{"compound": "WMoPt2", "space_group": "Pmmm, No. 47", "method": "DFT (r2SCAN)", "electron-phonon coupling constant λ": 0.651, "electrons' mean free path at 300 K [nm]": 4.442}
{"compound": "VW3N4", "space_group": "Amm2", "system": "on the lattice of TaW3N4", "method": "DFT (PBEsol)", "electron-phonon coupling constant λ": 0.939, "electrons' mean free path at 300 K [nm]": 2.913}
{"compound": "TaNbCo6", "space_group": "Fm-3m", "system": "+3% biaxial strain in the (110) plane", "method": "DFT (PBEsol)", "electron-phonon coupling constant λ": 0.217, "electrons' mean free path at 300 K [nm]": 7.392}
{"compound": "TaAgCu2", "space_group": "Fm-3m, No. 225", "method": "DFT (r2SCAN)", "electron-phonon coupling constant λ": 0.357, "electrons' mean free path at 300 K [nm]": 6.798}
{"compound": "CoNiCuAl3", "space_group": "P3m1, No. 156", "system": "biaxially strained by +1.6% in the (11-20) plane, cell otherwise fixed", "method": "DFT (r2SCAN)", "electron-phonon coupling constant λ": 0.206, "electrons' mean free path at 300 K [nm]": 18.62}
{"compound": "WMoRu4Ag2", "space_group": "Amm2", "method": "DFT (r2SCAN)", "electron-phonon coupling constant λ": 0.752, "electrons' mean free path at 300 K [nm]": 2.239}
{"compound": "Cd2Y", "space_group": "Fd-3m, No. 227", "system": "keeping the Mg2Y lattice", "method": "DFT (PBEsol)", "electron-phonon coupling constant λ": 0.731, "electrons' mean free path at 300 K [nm]": 2.318}
{"compound": "Ta2CN", "space_group": "Cmc21, No. 36", "method": "DFT (PBEsol)", "electron-phonon coupling constant λ": 0.437, "electrons' mean free path at 300 K [nm]": 5.218}
{"compound": "TaTiC", "space_group": "Cm, No. 8", "system": "keeping the TaVC lattice", "method": "DFT (r2SCAN)", "electron-phonon coupling constant λ": 0.593, "electrons' mean free path at 300 K [nm]": 2.466}
{"compound": "Ir7Cd", "space_group": "Fm-3m, No. 225", "system": "keeping the Ir7In lattice", "method": "DFT (r2SCAN)", "electron-phonon coupling constant λ": 0.513, "electrons' mean free path at 300 K [nm]": 5.923}
{"compound": "Mo2RuNi", "space_group": "Cmmm, No. 65", "method": "DFT (r2SCAN)", "electron-phonon coupling constant λ": 0.465, "electrons' mean free path at 300 K [nm]": 6.852}
{"compound": "YCu3Ga2", "space_group": "Cmmm, No. 65", "system": "keeping the YCu3Al2 lattice", "method": "DFT (PBEsol)", "electron-phonon coupling constant λ": 0.362, "electrons' mean free path at 300 K [nm]": 9.335}